Computed values

We ran HSE06 on r2SCAN geometries on an O atom (bonded to 2 In and 1 Ga at 1.83 to 2.12 Å) in amorphous InGaZnO4 (cooled at 3 K/ps) (defect-free, quenched sample 7) (remark: such values missed their lab check; a learned potential made the glass) and found that its oxygen-17 quadrupolar coupling C_Q is 5.50 MHz.
When the reaction O-H* + O-Hf(OMe)3* → (O)2Hf(OMe)2* + MeOH (later ligand exchange; following O-H* + Hf(OMe)4 → O-Hf(OMe)3* + MeOH; the grafted Hf is bonded to two O of the surface) on hydroxylated monoclinic HfO$_{2}$($\bar{1}$11) with 2.3 terminal and 2.3 bridging OH/nm² (1.31 nm² surface cell) is calculated with transition-state theory on rev-vdW-DF2//r2SCAN+rVV10 (remark: r2SCAN+rVV10 missed its lab check on barriers; the products lie above the transition state), the log₁₀ of the first-order rate constant for barrier crossing at 100 °C, in s⁻¹ is -10.7, the log₁₀ of the first-order rate constant for barrier crossing at 200 °C, in s⁻¹ is -5.9, the log₁₀ of the first-order rate constant for barrier crossing at 300 °C, in s⁻¹ is -2.8 and the log₁₀ of the first-order rate constant for barrier crossing at 400 °C, in s⁻¹ is -0.6.
When CH$_{3}$* on N/Ti-terminated TiN(100) (surface cell area 1.07 nm²) is calculated with r2SCAN+rVV10//rev-vdW-DF2 (remark: not checked against measurements), the E$_{ads}$ per adsorbate at 0.9 nm⁻² (average, negative = bound) is -1.85 eV, the E$_{ads}$ per adsorbate at 2.8 nm⁻² (average, negative = bound) is -1.84 eV, the E$_{ads}$ per adsorbate at 5.6 nm⁻² (average, negative = bound) is -1.79 eV, the E$_{ads}$ per adsorbate at 6.5 nm⁻² (average, negative = bound) is -1.75 eV, the E$_{ads}$ per adsorbate at 7.5 nm⁻² (average, negative = bound) is -1.68 eV and the E$_{ads}$ per adsorbate at 8.4 nm⁻² (average, negative = bound) is -1.59 eV.
When a carbon–carbon defect pair (C$_\text{N}$–C$_\text{Si}$) in β-Si$_{3}$N$_{4}$ (charge -1, on the N site with 3 Si at 1.73 to 1.74 Å, atom: C with 1 C at 1.37 Å and 2 N at 1.46 Å, part of the defect) is calculated with PBEsol ΔSCF on r2SCAN geometries (remark: such values missed their lab check), the C 1s XPS chemical shift vs. C on the Si site (q = 0) is -2.76 eV.
We ran RPBE//r2SCAN+rVV10 on the etch step CHF3(g) → CF2 (near the surface, with no covalent bond to it) + F (on 1 Ga) + H (on 1 N) (CHF3 breaking its C-F bond) on clean (10$\bar{1}$0) facet of GaN (0.99 nm² surface cell) (remark: not checked against measurements) and found that its E$_{a}$ (from the adsorbed state) is 0.57 eV, its ΔE$_{TS}$ vs. isolated reactants is 0.67 eV, its back-reaction barrier is 0.39 eV and its overall energy barrier (largest rise from any state to a later one) is 0.67 eV.
We ran a collision-limit estimate on ωB97M(2)//PBE0-D3(BJ) on the gas-phase reaction PtI3 → PtI2 + I (remark: not checked against measurements; spin-orbit coupling is treated only roughly) and found that its log₁₀ of the upper-bound high-pressure-limit rate coefficient in s⁻¹ at 200 °C is -0.3, its log₁₀ of the upper-bound high-pressure-limit rate coefficient in s⁻¹ at 300 °C is 2.3 and its log₁₀ of the upper-bound high-pressure-limit rate coefficient in s⁻¹ at 400 °C is 4.1.
When the etch step *ZrF4 + HF(g) → *ZrF4-F + H (on 1 O) (HF splitting its H-F bond) on fluorinated monoclinic ZrO2(-111), with 18.0 F per nm² (at a site with one Zr that starts bonded to O at 1.97, O at 1.99, O at 2.24, F at 2.02, F at 2.07, F at 2.16 and F at 2.36 Å, 1.33 nm² cell) is calculated with rev-vdW-DF2//r2SCAN+rVV10 (remark: not checked against measurements; the product is barely a minimum; the surface is metastable, as it has a lower form), the reaction energy ΔE$_{r}$ (product relative to isolated reactants) is 0.56 eV.
When indium replacing carbon in 4H-SiC (4H polytype, hexagonal carbon site, q = +2, 3 unpaired spins, without phonon-carrier scattering, defect density 1e20 cm⁻³, orientation-averaged) is calculated with PBEsol (partly with r2SCAN force constants) + T-matrix and Boltzmann transport (remark: the same calculation in r2SCAN missed its lab check on dopants that give free carriers; leaves out scattering by the defect's spin or reorientation; from a small supercell, whose images affect the defect strongly), the phonon thermal conductivity at 300 K with the defect's mass mismatch but unchanged force constants is 151 W/mK.
We ran r2SCAN+rVV10 on polar o-Hf$_{0.5}$Zr$_{0.5}$O$_{2}$ with 3.12% of the cations replaced by Sr and 1.56% of the O sites left vacant as compensation ((001) film, -1% epitaxial strain, one Zr$_{16}$Hf$_{15}$SrO$_{63}$ SQS supercell) and found that its mean Bader charge on Sr atoms is 1.59 e, its mean Bader charge on Hf atoms is 2.72 e, its mean Bader charge on Zr atoms is 2.68 e and its mean Bader charge on O atoms is -1.36 e.
We ran rev-vdW-DF2 on r2SCAN+rVV10 geometries on one H2 molecule in organosilicate glass (SiCOH) with CH3/Si = 1 (Si$_{22}$C$_{22}$O$_{33}$H$_{66}$ model) (remark: not checked against measurements; the glass is a bond-switching model) and found that its energy of solution at the energetically preferred site (w.r.t. the free gas, negative means bound, median of 5 model cells) is -0.12 eV.
We ran DFT-PBEsol on rutile TiO2 with 1 B for Ti and 1 F for O in 8 formula units (lowest arrangement found, stress-free, space group P1, the ideal rutile cell's axes a ≤ b) (remark: not checked against measurements; the cell is polar, so this may be a frozen ferroelectric's response; undoped rutile TiO2 comes out much too soft; includes local shifts around the defects) and found that its P$_{ion}$ (formal charges) is 28.2 μC cm⁻².
We ran r2SCAN with semicore states on an O atom (bonded to 3 In at 2.02 to 2.14 Å) in amorphous oxide with a metal composition of In:Ga:Zn = 3:1:2 (quenched, defect-free, sample ID 4) (remark: such values missed their lab check; a learned potential made the glass) and found that its oxygen-17 quadrupolar coupling C_Q is 5.78 MHz.
We ran rev-vdW-DF2 on *SiClI → *SiCl + *I on CoSi$_{2}$(111) (Si-terminated) (remark: not checked against measurements) and found that its energy of reaction with all species adsorbed separately is -0.38 eV.
We ran DFT-HSE06 on monoclinic Hf$_{0.5}$Zr$_{0.5}$O$_{2}$, space group P21/c, doped with aluminum (12.5% of cation sites) and containing 3.12% compensating oxygen vacancies (zero pressure, one Hf$_{14}$Zr$_{14}$Al$_{4}$O$_{62}$ SQS) (remark: not checked against measurements) and found that its pseudocubic short-axis length is 5.074 angstrom, its median of the three pseudocubic lattice parameters is 5.162 angstrom and its longest pseudocubic lattice constant is 5.262 angstrom.
When the gas-phase dissociative electron attachment e⁻ + SiEt → Si + C2H5⁻ is calculated with r2SCAN-D4//ωB97X-D3(BJ) (remark: not checked against measurements), the thermochemical threshold E$_{th}$(0 K) is 3.06 eV.
When the fourth transition state in the aqueous cleavage of the Si-C bond of Si(OH)F2-CH3 (a cluster model of a low-k organosilicate) by HF2⁻ (3 further explicit waters, etchant at 1 mol/L, associative path; at this point: Si-C breaks and H transfer) is calculated with B3LYP-D4/C-PCM, the internuclear distance of the scissile Si–C bond to the leaving group is 2.158 angstrom and the magnitude of the imaginary wavenumber is 1509 cm⁻¹.